DFT results

- titanium dioxide(B), +2.25% shear strain between [001] and [010]: hybrid DFT (HSE06) ⟨d<sub>NN</sub>⟩ 1.843 Å, minimum distance from Ti to its nearest neighbors 1.753 Å, maximum first-shell bond length around titanium 2.119 Å